Computed values

According to r2SCAN, Mg3Ag12In intermetallic (space group P4/mmm, tetragonal) has an average Bader charge of Mg of 1.57 e, an average Bader charge of Ag of -0.43 e and an average Bader charge of In of 0.42 e.

At the r2SCAN+U level, the nickel ruthenium fluoride NiRuF5 (space group C2/c, monoclinic) shows an average Bader charge of Ni of 1.51 e, an average Bader charge of Ru of 1.83 e and an average Bader charge of F of -0.67 e.